Computed values

In experiments on BaO (cubic, Fm-3m), the density is 5.992 g/cm³ (single crystal, 298 K). With DFT-r2SCAN, we obtain for CsCl-type BaO a ρ of 6.964 g cm⁻³, an average nearest-neighbor distance of 2.874 Å, a lattice parameter a of 3.319 Å and an avg. NN distance at the Ba site (8 neighbors) of 2.874 Å.

With DFT-PBEsol, we obtain for AlBiO3 (C2/m) (+1% biaxial strain in the (001) plane) an E_onset (α = 10 μm⁻¹) of 3.171 eV, a reflectivity R(λ = 589 nm) of 19.79 %, a n(589 nm) of 2.603, a k (589 nm) of 0.000, a n(193 nm) of 1.994 and a k (193 nm) of 1.524.